According to PBEsol, Cd incorporated on the Ga sublattice (site 3 of 3) in rhombohedral Ga3Al4P7 [R3m, #160] (1 in 9) has a ΔE_sub of 1.5 eV.